Calculated properties

We ran transition-state theory on r2SCAN+rVV10 on the reaction O-H* + SiH2Cl2 → O-SiH2Cl* + HCl (first ligand exchange) on wurtzite ZnO(10-10) surface, hydroxylated to 3.0 terminal OH nm⁻² and 3.0 bridging OH nm⁻², with 3.0 H2O nm⁻² (1.34 nm² supercell) (remark: this method missed its lab check on barriers; a higher saddle may lie on the way) and found that its log10 of the surface reaction rate constant in s⁻¹, starting from the adsorbed state, at 400 °C is 6.8.
We ran r2SCAN+rVV10 on the reaction O-Ta(NMe2)4* + N2H4 → O-Ta(NMe2)3(NHNH2)* + HNMe2 (co-reactant's ligand exchange; following O-H* + Ta(NMe2)5 → O-Ta(NMe2)4* + HNMe2; the grafted Ta is bonded to one O of the surface) on α-cristobalite SiO2(101) with 4.9 single silanols per nm² (1.63 nm² cell) and found that its calculated initial band gap Eg of the thin slab with its surface states is 3.81 eV and its calculated HOMO–LUMO gap of the thin slab after reaction (including surface states, any gaseous by-product removed) is 3.87 eV.
When a substitutional Hf impurity at the Pb site in lead(II) zirconate in Pbam (site 4g, CN = 4 (O), d_avg = 2.50 Å, Δμi = 0 vs. the pure elements) is calculated with rev-vdW-DF2 with HSE06 band edges (remark: not checked against measurements), the defect formation energy with EF halfway between the VBM and CBM is -4.55 eV and the preferred defect charge q with the electron chemical potential at mid-gap is 2 e.
We ran PBEsol on rescaled r2SCAN geometries on an isolated 1.09 nm thick (112) slab of niobium monophosphide in I41md (asymmetric slab of 10 atomic layers, ordered N adlayer of 3.4 atoms/nm² on the Nb-terminated top surface, T = 300 K, transport along [1-10]) (remark: not checked against measurements; functionals differ widely on its moments; very sensitive to the Fermi level) and found that its conductance per unit width in the ballistic limit (Fermi energy shifted by -0.2 eV) is 1.60 G₀/nm, its conductance per unit width in the ballistic limit (Fermi energy shifted by -0.1 eV) is 1.94 G₀/nm, its conductance per unit width in the ballistic limit (Fermi energy shifted by +0.1 eV) is 3.10 G₀/nm and its conductance per unit width in the ballistic limit (Fermi energy shifted by +0.2 eV) is 3.02 G₀/nm.
When S on Si's site next to interstitial F in diamond cubic Si in Fd-3m (net spin 0 μB at charge +1 and 1 μB at charge 0) is calculated with r2SCAN (remark: it has rearranged away from the named sites; depends on the cell's size; such values missed their lab check), the emission linewidth at 0 K for hole capture by the 0 charge state is 0.05 eV.
We ran r2SCAN on an O atom (neighbours Ga at 1.85 Å (which has 4 O), Ga at 1.94 Å (5 O), In at 2.09 Å (5 O); 2.83 Å from the defect) at an O vacancy holding one H (charge +1; as H on metal; the missing O was bonded to 3 In; nearest metals In at 2.2 Å, In at 2.5 Å, In at 2.6 Å, In at 2.8 Å and Ga at 3.0 Å) in amorphous In-Ga mixed oxide with a molar In-to-Ga ratio of 3:1 (remark: such values missed their lab check; a learned potential made the glass) and found that its oxygen-17 quadrupolar coupling C_Q is 5.65 MHz and its electric field gradient asymmetry parameter is 0.07.
We ran r2SCAN+rVV10 on the reaction 1/2 O2(g) → O(surface) on initially bare Si0.5Ge0.5(100), with buckled dimers (p(2×2)), after adsorbing 6.5 O per nm² (1.23 nm² cell) (remark: this method missed its lab check on metals; a rebuilt layer, which a real surface needn't reach; one random arrangement of the alloy) and found that its mean energy of reaction for building up this coverage from zero is -4.18 eV and its mean energy of reaction for raising the coverage from 3.3 per nm² to this value is -4.36 eV.
We ran r2SCAN+rVV10 on a wurtzite-phase Al0.67Sc0.33N (0001) layer between two grounded Ti-terminated TiN (111) contacts (8 cation planes thick, ordered alloy with zigzag chains of the rarer cation, rock-salt TiN strained to fit the film, abrupt single-domain model, with Mo in place of the metal of the electrode's first plane at its top interface, polarized away from the top interface, at the interface that the polarization points toward) (remark: not checked against measurements; the electrode is strained by up to 5.6%; an electrode reconstructed) and found that its areal density of Sc(film)–Ti(electrode) contacts is 25.3 per nm², its minimum distance between Sc in the film and Ti in the electrode is 2.78 Å, its mean separation of film Sc and electrode Ti atoms in contact across the interface is 3.66 Å, its areal density of Al(film)–Ti(electrode) contacts is 21.7 per nm², its minimum distance between Al in the film and Ti in the electrode is 2.95 Å and its mean separation of film Al and electrode Ti atoms in contact across the interface is 2.98 Å.